Simulation summary

Within HSE, GeSi4Br2 (space group P-3m1) is found to have a theoretical band gap Eg of 1.1 eV.